First-principles data

The (01-12) surface of Co3InSnS2 in R-3m (ending in S over 2 Co, from the bulk band edges) was studied in HSE06, where its ionisation energy equals 5.70 eV.